r2SCAN run on Ti20Se19 in No. 1 finished: average partial charge on titanium by Bader partitioning = 1.25 e, average partial charge on selenium by Bader partitioning = -1.31 e
r2SCAN+rVV10 run on CuK2P3S9 in No. 14 finished: mean atomic volume = 24.7 A^3/atom
r2SCAN+rVV10 run on Sn5InTe6 in No. 12 finished: shortest Sn–Te bond length = 3.13 Å, shortest In–Te bond length = 3.14 Å
HSE06 run on Ti4Y3CaO12 in No. 1 finished: calculated Eg (direct) = 1.72 eV